Q: What does DFT-LDA give for a neutral missing N atom (v_N) (next to 4 Al) in orthorhombic gallium aluminum nitride GaAl₂N₃ (Cmc2₁, orthorhombic) (24-atom cell, from the pure elements) (remark: doubtful: it includes the strain energy of another functional's geometry)?
A: The defect formation energy is 6.26 eV.